First-principles data

HSE gives NiAlAsSe (R3m) a calculated band gap of 0.00 eV. rev-vdW-DF2 predicts that hexagonal NbTe2 (P63/mmc, No. 194) (-1% biaxial strain in the (0001) plane) has a calculated band gap of 0.00 eV. Experiment gives unstrained NbTe2 (C2/m) a band gap of 0 eV (a metal, no gap). HSE predicts that orthorhombic KNa4I5 (Immm, No. 71) has a calculated band gap of 4.58 eV. HSE predicts that cubic Ru3As (Pm-3n, No. 223) (on the lattice of Fe3As) has a calculated band gap of 0.00 eV. LDA gives monoclinic benzene (C6H6) (at 1 GPa) a calculated band gap of 3.84 eV. PBEsol+SOC predicts that trigonal MnIr3Al2 (P-3m1, No. 164) has a calculated band gap of 0.00 eV. HSE gives rhombohedral Rh2NiAl4 (R-3m, No. 166) a calculated band gap of 0.00 eV. GGA-PBEsol gives Sc2AsTe (R-3m) (+1% uniaxial strain along [11-20]) a calculated band gap of 0.00 eV. HSE06+D3 gives rhombohedral WCl6 (R-3, No. 148) (+6.75% shear strain between [1-100] and [11-20]) a calculated band gap of 2.72 eV. PBEsol+DMFT predicts that CrFeB8 (Pmn21) (at 8 GPa) has a calculated band gap of 0.00 eV. HSE gives tetragonal Al2Zr2TeSe (P4mm, No. 99) (+2% biaxial strain in the (110) plane) a calculated band gap of 0.00 eV. HSE predicts that monoclinic Fe2As2O7 (P21/c, No. 14) (on the lattice of Fe2P2O7) (remark: doubtful) has a calculated band gap of 1.51 eV. sX-LDA predicts that 4Hc-TaSe2 has a calculated band gap of 0.00 eV. As measured, TaSe2 (phase not stated) has a band gap of 0 eV (a metal, no gap). r2SCANh gives trigonal In2Al2STe3 (P3m1, No. 156) (+1% biaxial strain in the (0001) plane) a calculated band gap of 1.21 eV. HISS predicts that tetragonal NbPd (P4/nmm, No. 129) has a calculated band gap of 0.00 eV. GW (G0W0@HSE06) predicts that tetragonal Cs5AgO2Te (P4/mmm, No. 123) has a calculated band gap of 2.48 eV. MS1 gives cubic Fe13Ge3 (Pm-3m, No. 221) a calculated band gap of 0.00 eV. GGA-PBEsol gives Ta3W2Co (Cmmm) a calculated band gap of 0.00 eV. HSE predicts that tetragonal MgTl2CdF6 (P4/mmm, No. 123) (at 3 GPa) has a calculated band gap of 5.04 eV. HSE gives tetragonal HfTaAg (P4/nmm, No. 129) a calculated band gap of 0.00 eV. GW (G0W0@r2SCAN) predicts that orthorhombic K8NaLi3As4 (Imm2, No. 44) (on the lattice of K8NaLi3P4) has a calculated band gap of 1.22 eV. HSE06@PBE predicts that trigonal GeBi2Sb2Te7 (P-3m1, No. 164) (-0.75% uniaxial strain along [11-20]) has a calculated band gap of 0.52 eV. r2SCAN0 gives Sn2ZnO3 (P21/m) a calculated band gap of 2.07 eV. HSE gives tetragonal Sr5Bi2OTe (P4/mmm, No. 123) a calculated band gap of 1.41 eV.